First-principles data

r2SCAN meta-GGA run on ThMo2Si2C [P4/mmm] finished: volume per atom = 16.0 Å³/atom